First-principles data

Ag2AlGaTe4 (I-4) | DFT-HSE06 (remark: doubtful: it includes the strain energy of another functional's geometry) | energy of mixing from AgAlTe2 and AgGaTe2 in the I-42d structure: 0.690 meV/atom